Simulation summary

harmonic transition-state theory on rev-vdW-DF2 predicts that Ni–ring bond cleavage on Al-terminated NiAl(100) (Ni(cyclo[CCHCHCHCH])(CH₂CHCH₂)* → Ni(CH₂CHCH₂)* + cyclo[CCHCHCHCH]*) (remark: this method missed its lab check on barriers; an adsorbate's ring lies on the surface, and has nearly left its metal; the saddle has no imaginary mode on a rigid slab; close to its periodic image, so may depend on the cell's size) has a log10 k_fwd (s⁻¹) at 200 °C of 7.1, a log10 k_fwd (s⁻¹) at 300 °C of 8.2 and a log10 k_fwd (s⁻¹) at 400 °C of 9.0. harmonic transition-state theory on r²SCAN+rVV10//rev-vdW-DF2 gives the reaction MoBr* → Mo* + Br* on Mo/Si-terminated tetragonal MoSi2(110) (remark: the same calculation in rev-vdW-DF2 missed its lab check on barriers; the saddle has no imaginary mode on a rigid slab) a log10 k_fwd (s⁻¹) at 200 °C of 3.2, a log10 k_fwd (s⁻¹) at 300 °C of 4.8, a log10 k_fwd (s⁻¹) at 400 °C of 6.0 and a log10 of the backward rate constant in site⁻¹ s⁻¹ at 300 °C and unit coverages of 11.3. harmonic transition-state theory on rev-vdW-DF2 gives the surface step Ir(CH₂CHCH₂)₂* + H* → Ir(CH₂CHCH₂)* + CH₃CHCH₂* on the (100) face of iridium (remark: this method missed its lab check on barriers; only an estimate, as no saddle converged) a base-10 logarithm of the per-site forward rate constant in s⁻¹ at 200 °C and unit coverages of -1.4, a base-10 logarithm of the per-site forward rate constant in s⁻¹ at 300 °C and unit coverages of 1.1, a base-10 logarithm of the per-site forward rate constant in s⁻¹ at 400 °C and unit coverages of 3.0 and a log10 of the backward rate constant in site⁻¹ s⁻¹ at 300 °C and unit coverages of 4.5. harmonic transition-state theory on r²SCAN+rVV10//rev-vdW-DF2 gives the conversion of adsorbed CH₃OH to adsorbed CH₂OH plus adsorbed hydrogen on Ru(0001) covered beforehand by 1.3 COD per nm² (1.59 nm² cell, cod: 1,5-cyclooctadiene) (remark: the same calculation in rev-vdW-DF2 missed its lab check on clean surfaces' barriers) a log10 k_fwd (s⁻¹) at 200 °C of 5.3, a log10 k_fwd (s⁻¹) at 300 °C of 6.4, a log10 k_fwd (s⁻¹) at 400 °C of 7.3 and a log10 of the backward rate constant in site⁻¹ s⁻¹ at 300 °C and unit coverages of 3.3. harmonic transition-state theory on r²SCAN+rVV10//rev-vdW-DF2 gives the reaction AlCl3* → AlCl2* + Cl* on Al-terminated RuAl(100) precovered with 1.9 dmbd per nm² (1.61 nm² cell, dmbd: 2,3-dimethylbutadiene) (remark: the same calculation in rev-vdW-DF2 missed its lab check on clean surfaces' barriers; the saddle has no imaginary mode on a rigid slab; the layer rearranges into a higher form than its reference, and a lower one may exist; may be too fast, as any rise to the separated fragments isn't counted) a log10 k_fwd (s⁻¹) at 200 °C of 0.5, a log10 k_fwd (s⁻¹) at 300 °C of 2.7, a log10 k_fwd (s⁻¹) at 400 °C of 4.2 and a log10 of the reactive sticking coefficient at 300 °C, neglecting site blocking by the layer of 0.0. harmonic transition-state theory on rev-vdW-DF2 predicts that the reaction Mo(EtCp)* + H* → Mo* + EtCpH* on Mo(110) (EtCpH: 1-ethylcyclopentadiene) (remark: this method missed its lab check on barriers; an adsorbate's ring lies on the surface, and has nearly left its metal; the saddle is only one stage's, and another may be higher; DFT didn't follow the whole path) has a base-10 logarithm of the per-site forward rate constant in s⁻¹ at 200 °C and unit coverages of -8.2, a base-10 logarithm of the per-site forward rate constant in s⁻¹ at 300 °C and unit coverages of -4.5 and a base-10 logarithm of the per-site forward rate constant in s⁻¹ at 400 °C and unit coverages of -1.9. harmonic transition-state theory on RPBE//rev-vdW-DF2 predicts that the reaction Rh(cod)(Cp)* + O* → Rh(cyclo[CCHCHCHCH])(cod)* + OH* on Rh(211) precovered with 7.9 O per nm² (1.78 nm² cell, cod: 1,5-cyclooctadiene) (remark: the surface itself rearranges; the layer rearranges into a higher form than its reference, and a lower one may exist; an adsorbate's ring lies on the surface, and has nearly left its metal; may be too fast, as any rise to the separated fragments isn't counted) has a base-10 logarithm of the per-site forward rate constant in s⁻¹ at 200 °C and unit coverages of 9.1, a base-10 logarithm of the per-site forward rate constant in s⁻¹ at 300 °C and unit coverages of 9.8 and a base-10 logarithm of the per-site forward rate constant in s⁻¹ at 400 °C and unit coverages of 10.3. harmonic transition-state theory on rev-vdW-DF2 predicts that SiHI(a) → SiH(a) + I(a) on CoSi₂(110)-Co/Si (remark: this method missed its lab check on barriers) has a log10 k_fwd (s⁻¹) at 200 °C of 10.9, a log10 k_fwd (s⁻¹) at 300 °C of 11.2, a log10 k_fwd (s⁻¹) at 400 °C of 11.4 and a log10 of the backward rate constant in site⁻¹ s⁻¹ at 300 °C and unit coverages of 5.4. harmonic transition-state theory on RPBE//rev-vdW-DF2 gives the reaction Al(CH3CH(CH2)CH3)2(Me-amd)* → Al(CH3CH(CH2)CH3)(Me-amd)* + CH3CH(CH2)CH3* on Al/Cu-terminated θ-CuAl2(101) (Me-amd: N,N'-dimethylacetamidinate) (remark: the reactant is unbound in this method, so this means little) a log10 k_fwd (s⁻¹) at 200 °C of 9.1, a log10 k_fwd (s⁻¹) at 300 °C of 9.7 and a log10 k_fwd (s⁻¹) at 400 °C of 10.1. harmonic transition-state theory on RPBE//rev-vdW-DF2 gives the reaction Hf(NH2)Cp2* + H* → Hf(NH2)(Cp)* + CpH* on Hf/N-terminated HfN(100) (remark: the saddle is only one stage's, and another may be higher; a lower path, on which other bonds change too, may exist; the barrier may be far too high, as the path may not begin at the reactant's lowest pose; DFT didn't follow the whole path) a base-10 logarithm of the per-site forward rate constant in s⁻¹ at 200 °C and unit coverages of -9.8, a base-10 logarithm of the per-site forward rate constant in s⁻¹ at 300 °C and unit coverages of -6.0, a base-10 logarithm of the per-site forward rate constant in s⁻¹ at 400 °C and unit coverages of -3.2 and a log10 of the backward rate constant in site⁻¹ s⁻¹ at 300 °C and unit coverages of -4.7.